Simulation summary

With r2SCAN+rVV10, we obtain for InSnF3 (space group Cm) a minimum Sn–F interatomic distance of 2.06 Å and a minimum In–F interatomic distance of 2.28 Å.

With r2SCAN+U, we obtain for MnOF (space group P4₁2₁2) a manganese site moment of 3.41 μB, an oxygen site moment of -0.05 μB and a fluorine site moment of 0.07 μB.

Calculations on Sr2ReO3N (space group Cmcm) with r²SCAN yield an average volume per atom of 13.9 A^3/atom.

With r²SCAN, we obtain for YMn6Co6 (space group Immm) an yttrium site moment of -0.18 μB.

Calculations on NaBaCr₂F₉ (space group P2₁/c) with r2SCAN+U yield an electric field gradient Vzz at Na of 0.93 ×10²¹ V/m², a Na-site field-gradient asymmetry parameter of 0.88, a magnitude of CQ(Na) of 2.33 MHz, a highest ν_NQR(Na) of 1.31 MHz, an electric field gradient Vzz at Ba of 5.57 ×10²¹ V/m² and a Ba-site field-gradient asymmetry parameter of 0.31.

With r²SCAN, we obtain for La3MgZn8 (space group R3m) a La 5d electron count per atom (filled states) of 3.1, a La 5d-band center vs. EF (occupied states) of -1.96 eV, a La 4f electron count per atom (filled states) of 0.2, a La 4f-band center vs. EF (occupied states) of -1.14 eV, a Zn 3d electron count per atom (filled states) of 10 and a Zn 3d-band center vs. EF (occupied states) of -7.34 eV.

Calculations on TiVMo₄ (space group C2/m) with r²SCAN yield an average volume per atom of 15.2 A^3/atom.

Calculations on Sr₅Fe₅O₁₄ (space group Pmmm) with r2SCAN+U yield a minimum Fe–O interatomic distance of 1.84 Å and a minimum Sr–O interatomic distance of 2.62 Å.

Calculations on recoil-free γ-ray resonance absorption by tin-119 in K₂SnSbH (space group P2₁/m) with r2SCAN+rVV10 yield a Sn IS vs. CaSnO₃ or SnO₂ of 2.24 mm/s, a QS(Sn) of 1.35 mm/s, an electric field gradient Vzz at Sn of -16.3 ×10²¹ V/m² and a Sn-site field-gradient asymmetry parameter of 0.09.

With r²SCAN, we obtain for SmCu₄Al₈ (space group I4/mmm) a partial DOS of Sm 5d states at EF per eV and Sm atom of 0.58, a partial DOS of Cu 3d states at EF per eV and Cu atom of 0.064 and a partial DOS of Al 3p states at EF per eV and Al atom of 0.17.

Calculations on Rb₃Cu₈Se₆ (space group C2/m) with r²SCAN yield an ε″ (interband, 0.5 eV) of 3.3, an ε″ (interband, 0.75 eV) of 1.3, an ε″ (interband, 1 eV) of 1.5, an ε″ (interband, 1.25 eV) of 1.1, an ε″ (interband, 1.5 eV) of 1.7 and an ε″ (interband, 2 eV) of 2.9.

With r²SCAN, we obtain for Pt₃Sb₂S₂ (space group I2₁3) a magnitude of CQ(S) of 5.53 MHz and a highest ν_NQR(S) of 2.76 MHz.

Calculations on AgBiSBr2 (space group Cmcm) with r2SCAN+rVV10 shifted to the HSE06 gap yield a calculated absorption onset relative to the band gap of 0.63 eV, an optical absorption edge at 10 μm⁻¹ (direct transitions only) of 2.76 eV, a direct-transition absorption coefficient α(589 nm) of 1.6 per μm and an ideal solar cell efficiency η (thickness L = 0.5 μm, direct absorption) of 18.3 %.

With r²SCAN, we obtain for Ba2HfZrN4 (space group P4mm) a density of states effective mass for electrons of 1.0 m₀, an effective density of states for electrons at T = 300 K of 2.6e+19 cm^-3, an energy of the next conduction band above the lowest one of 0.23 eV, an effective hole mass of 0.67 m₀, a mdh* of 2.0 m₀ and a Nv at 300 K of 7.3e+19 cm^-3.

With r²SCAN, we obtain for AgZrF₆ (space group P-1) a bulk modulus divided by modulus of rigidity of 1.16, a P-wave velocity VP of 2.67 km s⁻¹, a transverse sound velocity of 1.69 km s⁻¹, a mean sound velocity vm of 1.86 km s⁻¹, a TD of 222 K and a κ_min of 0.54 W/m·K.

With r²SCAN, we obtain for Mg₂ZnSi₂ (space group P-1) an ε″ (interband, 0.5 eV) of 24, an ε″ (interband, 0.75 eV) of 28, an ε″ (interband, 1 eV) of 19, an ε″ (interband, 1.25 eV) of 18, an ε″ (interband, 1.5 eV) of 19 and an ε″ (interband, 2 eV) of 28.